DFT results

monoclinic Ti₂Mo₂C₃ in C2/m was studied in PBEsol, where its Allen–Dynes logarithmic average frequency equals 34.0 meV and its λ_ep⟨(ħω)²⟩ equals 677 meV².

Within PBEsol, rhombohedral Sn₄As₃ in R3̄m is found to have an Allen–Dynes logarithmic average frequency of 12.0 meV, an intrinsic London penetration depth of 43 nm, a ξ_clean of 2097 nm and a λ_ep⟨(ħω)²⟩ of 88 meV².

hexagonal HfVB₄ in P6/mmm was studied in PBEsol, where its Allen–Dynes logarithmic average frequency equals 40.2 meV and its λ_ep⟨(ħω)²⟩ equals 919 meV².

Within r2SCAN, Zr6ZnPb2 in P-62m is found to have an Allen–Dynes logarithmic average frequency of 12.8 meV, a defect-free London length λ_L with the r2SCAN functional of 87 nm, a coherence length ξ of the defect-free superconductor calculated with the r2SCAN functional of 266 nm, a superconducting gap variation over the Fermi surface (r2SCAN) of 47 % and an electron–phonon coupling constant times mean square phonon energy in r2SCAN of 120 meV².

tetragonal Sr₂Pd₄As₃ in I4̄m2 was studied in PBEsol, where its Allen–Dynes logarithmic average frequency equals 10.4 meV, its intrinsic London penetration depth equals 70 nm, its ξ_clean equals 1268 nm and its λ_ep⟨(ħω)²⟩ equals 80 meV².

hexagonal YAgSi in P6̄2m was studied in PBEsol, where its Allen–Dynes logarithmic average frequency equals 17.9 meV and its λ_ep⟨(ħω)²⟩ equals 72 meV².

monoclinic Sc₅HfN₆ in C2/m was studied in r2SCAN, where its Allen–Dynes logarithmic average frequency equals 48.5 meV and its electron–phonon coupling constant times mean square phonon energy in r2SCAN equals 645 meV².

Within r2SCAN, orthorhombic NbCuSi in Pnma (spin-orbit: if heavy) is found to have an Allen–Dynes logarithmic average frequency of 22.1 meV and a product λ⟨ω²⟩ of EPC constant and mean square phonon frequency in r2SCAN, with any SOC correction of 57 meV².

monoclinic SrCa₃Cu in P2₁/m was studied in PBEsol, where its Allen–Dynes logarithmic average frequency equals 8.4 meV and its λ_ep⟨(ħω)²⟩ equals 25 meV².

Within r2SCAN, hexagonal Sc₂InS in P6₃/mmc (spin-orbit: if heavy) is found to have an Allen–Dynes logarithmic average frequency of 13.8 meV and a product λ⟨ω²⟩ of EPC constant and mean square phonon frequency in r2SCAN, with any SOC correction of 147 meV².

Within PBEsol, silver subfluoride (Ag₂F) in P3̄m1 is found to have an Allen–Dynes logarithmic average frequency of 13.8 meV and a λ_ep⟨(ħω)²⟩ of 89 meV².

Within r2SCAN, rhombohedral Pr₄GaSe₃ in R3̄m (spin-orbit: if heavy) is found to have an Allen–Dynes logarithmic average frequency of 10.5 meV, a clean-limit London penetration depth (r2SCAN, with any spin-orbit correction) of 73 nm, a ξ_clean (r²SCAN, incl. spin-orbit coupling correction, if any) of 457 nm, a r2SCAN Fermi-surface spread of the superconducting gap Δ_k, including any spin-orbit correction of 74 % and a product λ⟨ω²⟩ of EPC constant and mean square phonon frequency in r2SCAN, with any SOC correction of 83 meV².